{"formula": "Au(100) covered by SrNb₄O₆(001)", "xc": "r²SCAN+rVV10", "work of separation W_sep [J m-2]": 1.68, "closest atomic contact across the interface [Å]": 3.35, "junction contact potential [eV]": -3.38}
{"formula": "PdP₂O₆(210) covered by BeO(101̄0)", "xc": "r²SCAN+rVV10", "work of separation W_sep [J m-2]": 0.901, "closest atomic contact across the interface [Å]": 1.58, "interface dipole [eV]": -0.826}
{"formula": "Tl2Ge2O7", "sg": "Imma", "xc": "r2SCAN meta-GGA", "net magnetic moment μ [μB per atom]": 0.00}
{"formula": "Sb₂Se₃(100) covered by PbS(100)", "xc": "r²SCAN+rVV10", "work of separation W_sep [J m-2]": 0.292, "closest atomic contact across the interface [Å]": 3.23, "interface dipole [eV]": -0.00633}
{"formula": "SnSe2 on SiH", "xc": "r²SCAN+rVV10", "remark": "unreliable, as it has next to no gap", "interface binding energy [meV Å⁻²]": 8.21, "separation between the two sheets [Å]": 2.71, "interface dipole [eV]": 0.0860}
{"formula": "C2/m In2Ge2O7(110) on P63/mmc MoS2(0001)", "xc": "r²SCAN+rVV10 with HSE06 band edges", "hole barrier from In₂Ge₂O₇ into MoS₂ [eV]": -3.18, "electron barrier from MoS₂ into In₂Ge₂O₇ [eV]": -0.749}
{"formula": "Fm-3m Au(111) on P63mc AlN(10-10)", "xc": "r²SCAN+rVV10", "closest atomic contact across the interface [Å]": 2.17, "interface dipole [eV]": 0.788}
{"formula": "ErOsIr(301) surface", "sg": "Imma", "xc": "r2SCAN meta-GGA", "vacuum work function [eV]": 3.68}
{"formula": "vertical WSSe/antimonene heterostructure of monolayers", "xc": "r²SCAN+rVV10 with HSE06 band edges", "electron barrier from antimonene into WSSe [eV]": 0.0756}
{"formula": "KMgF₃(110)/CaF₂(110) heterojunction, coincidence cell 2", "xc": "r²SCAN+rVV10 with HSE06 band edges", "hole barrier from KMgF₃ into CaF₂ [eV]": -0.103, "electron barrier from CaF₂ into KMgF₃ [eV]": 0.202}
{"formula": "Al0.6875Ga0.3125N/AlN on AlN(0001)", "xc": "HSE06 + spin-orbit coupling", "electron barrier from Al₀.₆₈₇₅Ga₀.₃₁₂₅N into AlN [eV]": 0.560, "theoretical E_g(Al₀.₆₈₇₅Ga₀.₃₁₂₅N) [eV]": 4.80, "theoretical E_g(AlN) [eV]": 5.64}
{"formula": "vertical ZrS₂/WSe₂ heterostructure of monolayers", "xc": "HSE06 with r²SCAN's spin-orbit shift", "theoretical E_g(WSe₂) [eV]": 1.72, "theoretical E_g(ZrS₂) [eV]": 1.98}
{"formula": "MoO₃(100) covered by Nb₃Te₄(112̄0)", "xc": "r²SCAN+rVV10", "closest atomic contact across the interface [Å]": 1.81, "interface dipole [eV]": -2.04}
{"formula": "NaF(100)/ZnP₂(001) heterojunction", "xc": "r²SCAN+rVV10 with HSE06 band edges", "hole barrier from NaF into ZnP₂ [eV]": -4.45, "electron barrier from ZnP₂ into NaF [eV]": 2.26}
{"formula": "PtIn₂(111) contact on ε-GaSe(0001)", "xc": "r²SCAN+rVV10 with HSE06 band edges", "remark": "this method failed a lab check: a barrier's change between two metals on one substrate", "n-type barrier height [eV]": 0.402, "p-type barrier height [eV]": 1.38}
{"formula": "ZnMnO₂", "sg": "Pmc2₁", "xc": "r2SCAN meta-GGA", "ΔH_f [eV atom⁻¹]": -1.76}